Within GGA-PBEsol, a neutral Al vacancy in AlInN$_2$ (space group P3m1, #156) (36-atom cell, from the pure elements) is found to have a formation enthalpy of 8.73 eV.